First-principles data

[HSE] wurtzite AlN in P63mc, Li on Al's site next to a vacancy of N, charge +2, spin 1/2, about Cs symmetry, nucleus: N with 3 Al at 1.82 to 1.85 Å and 1 Li at 1.86 Å, 3.31 Å from the atom with the most spin, mean of 2 alike: principal ¹⁴N hyperfine value (smallest in size) = 0.85 MHz, principal ¹⁴N hyperfine value (middle in size) = 0.90 MHz, principal ¹⁴N hyperfine value (largest in size) = 8.51 MHz, core-polarization part of the isotropic ¹⁴N hyperfine coupling = -2.44 MHz